Simulation summary

When niobium vanadium oxide (Nb2VO3) (P4/mmm, #123) is calculated with r²SCAN, the ΔH_f is -2.20 eV per atom.

When barium yttrium indium silicide (BaY3InSi2) (Pmc21, #26) is calculated with PBEsol, the net magnetization is 0.00 Bohr magnetons per atom.

When K4Si2(OH)F11 (P212121) is calculated with r²SCAN, the bulk modulus is 23 GPa.

We ran r²SCAN on manganese molybdenum oxide (Mn3MoO6) (R3, #146) and found that its max. atomic moment is 3.98 μB, its volume magnetization μ_0M is 0.00 T and its lowest energy among non-FM spin configurations, referenced to FM is -50 meV per magnetic atom.

When strontium cobalt iron oxide (Sr3CoFeO5) (Cm, #8) is calculated with r²SCAN+U, the max. atomic moment is 3.37 μB, the volume magnetization μ_0M is 0.00 T and the lowest energy among non-FM spin configurations, referenced to FM is -103 meV per magnetic atom.

We ran r²SCAN+rVV10 on a (01-15) slab of magnesium tin antimonide (MgSn2Sb2) (R-3m, #166) and found that its work function φ is 4.25 eV.

When rock salt MnN is calculated with r²SCAN, the ΔH_f is -0.59 eV per atom.

When Ni2CoO4 spinel (Fd-3m, #227) is calculated with r²SCAN+U, the net magnetization is 0.14 Bohr magnetons per atom.

We ran r²SCAN+U+rVV10 on nickel cobalt tin oxide (NiCoSnO5) (P-1, #2) and found that its net magnetization is 0.00 Bohr magnetons per atom.

When a (010) slab of Mn-Pd-Zn compound Mn4Pd3Zn (Pmmm, #47) is calculated with r²SCAN, the surface energy is 1.63 J m⁻².

When ScIn3O3 (Cm) is calculated with r²SCAN, the crystal density is 5.74 g cm⁻³, the formation energy ΔE_cp relative to the most competing phases is 125 meV/atom, the cohesive energy is 4.74 eV per atom and the total DOS at the Fermi energy is 0.02 per eV per atom.

We ran r²SCAN on cadmium rhodium oxide (Cd3RhO6) (R-3, #148) and found that its crystal density is 6.76 g cm⁻³, its formation energy ΔE_cp relative to the most competing phases is 109 meV/atom and its cohesive energy is 3.50 eV per atom.

When AgGeF3 (P21/c, #14) is calculated with r²SCAN, the crystal density is 4.60 g cm⁻³, the formation energy ΔE_cp relative to the most competing phases is 32 meV/atom and the cohesive energy is 3.79 eV per atom.

When Cs2HgP (R-3m) is calculated with r²SCAN+rVV10, the crystal density is 5.31 g cm⁻³, the formation energy ΔE_cp relative to the most competing phases is 24 meV/atom and the cohesive energy is 1.90 eV per atom.

We ran PET-MAD, harmonic, on a structure that the potential relaxed and DFT didn't on Ba2SnMo2N4 (P-1) and found that its frequency of the softest zone-centre optic mode with a machine-learning interatomic potential (negative when imaginary) is 23 cm^-1, its highest Γ-point phonon frequency without LO-TO splitting (machine-learning potential) is 962 cm^-1, its minimum phonon frequency over cell-doubling q-points with a machine-learned interatomic potential (negative values denote imaginary frequencies) is -16 cm^-1, its most negative phonon frequency (MLIP, 0 if no imaginary modes) is -16 cm^-1 and its phonon ω_max (MLIP) is 962 cm^-1.

We ran r²SCAN on BaLaNbO5 (P3) and found that its net magnetization is 0.00 Bohr magnetons per atom.

We ran r²SCAN on scandium ruthenium nitride (ScRuN) (Ibam, #72) and found that its crystal density is 7.28 g cm⁻³, its formation energy ΔE_cp relative to the most competing phases is 90 meV/atom, its cohesive energy is 6.40 eV per atom and its total DOS at the Fermi energy is 0.29 per eV per atom.

We ran r²SCAN on the (010) CaYMnZrO6 surface (Cc, #9) and found that its surface energy is 1.23 J m⁻².

We ran r²SCAN on the Zr-Mn-Ga-Sn compound Zr3Mn3GaSn4 (P63/mmc, #194) and found that its energy lowering from the most stable collinear to a spiral spin structure is 0.0 meV per magnetic atom, its magnitude of the spin-spiral wave vector q is 0 ° per nm and its departure from collinearity between the closest mutually rotated neighbouring moments in the spiral is 0.00 degrees.

When thorium iron carbide (Th4FeC3) (Amm2, #38) is calculated with r²SCAN, the ΔH_f is -0.17 eV per atom.

When manganese boride (MnB2) (P6/mmm, #191) is calculated with revTPSS, the max. atomic moment is 2.22 μB, the volume magnetization μ_0M is 0.00 T, the Fermi-level spin polarization magnitude is 0.00 % and the lowest energy among non-FM spin configurations, referenced to FM is -48 meV per magnetic atom. In the lab, it shows an ordered moment of 2.6 μB (for Mn, 77 K) and a saturation moment per atom of 0.0833 μB (AlB2 type, bulk magnetic measurements).

When samarium ruthenium aluminum boride (SmRu2Al2B) (P4/mmm, #123) is calculated with r²SCAN, the crystal density is 7.16 g cm⁻³, the formation energy ΔE_cp relative to the most competing phases is -28 meV/atom and the total DOS at the Fermi energy is 0.41 per eV per atom.

When KMoAsS (R3m, #160) is calculated with HSE06, the calculated band gap E_g is 1.27 eV.

When hafnium ruthenium tantalum oxide (HfRuTaO7) (P2/c, #13) is calculated with r²SCAN+rVV10, the crystal density is 8.20 g cm⁻³, the formation energy ΔE_cp relative to the most competing phases is 61 meV/atom and the cohesive energy is 6.74 eV per atom.

We ran r²SCAN+U on SrCrO3 (C2221) and found that its ΔH_f is -2.61 eV per atom.

We ran r²SCAN on the Li-Mn-Ga compound LiMn2Ga (Fm-3m, #225) and found that its net magnetization is 0.00 Bohr magnetons per atom.

We ran r²SCAN+rVV10 on NiCoMoS4 (Pm) and found that its ΔH_f is -0.54 eV per atom.

We ran r²SCAN on yttrium iron cobalt boride (Y4Fe3CoB4) (P-4m2, #115) and found that its crystal density is 5.45 g cm⁻³, its formation energy ΔE_cp relative to the most competing phases is 38 meV/atom, its cohesive energy is 5.33 eV per atom and its total DOS at the Fermi energy is 0.60 per eV per atom.

When W3Pb (P21/m) is calculated with r²SCAN, the crystal density is 16.12 g cm⁻³, the formation energy ΔE_cp relative to the most competing phases is 48 meV/atom, the cohesive energy is 6.63 eV per atom and the total DOS at the Fermi energy is 0.41 per eV per atom.

We ran r²SCAN on vanadium molybdenum nitride (VMo3N4) (P-6m2, #187) and found that its ΔH_f is -0.65 eV per atom.

We ran r²SCAN on barium iron titanium nitride (Ba3FeTiN4) (Pnna, #52) and found that its atomic volume is 18.4 A^3/atom.

When Cr2(CN2)3 (R-3c, #167) is calculated with r²SCAN, the bulk modulus is 107 GPa.